Computed values

Task: estimate the HSE06 on r²SCAN geometries result for a Zn atom (bonded to 5 O; 3.68 Å from the defect) at interstitial H (charge -1; as H on metal; nearest metals Zn at 1.7 Å, Zn at 1.8 Å, In at 2.2 Å, Zn at 2.5 Å and In at 3.2 Å) in InGaZnO<sub>4</sub> in the amorphous phase (remark: such values missed their lab check; a learned potential made the glass; usually not the lowest form at this charge).
Answer: ⁶⁷Zn NMR quadrupolar coupling parameter C_Q -18.6 MHz

Task: estimate the ωB97M-V//r²SCAN+rVV10 result for the reaction O-H* + SiH(NMe2)3 → O-SiH(NMe2)2* + HNMe2 (SiH(NMe2)3 = tris(dimethylamino)silane) at a full inhibitor layer of (dimethylamino)trimethylsilane (bound by SiMe3(NMe2) + H* → SiC3H9* + C2H7N; 2.8 per nm²) on a-SiO<sub>2</sub> with a surface OH coverage of 4.1 per nm² (surface cell area 1.45 nm²) (remark: not checked against measurements; one patch of a glass that a learned potential made; the by-product is still bonded; the slab has a lower form).
Answer: reaction energy from separated reactants to an intermediate with the byproduct still bound 1.06 eV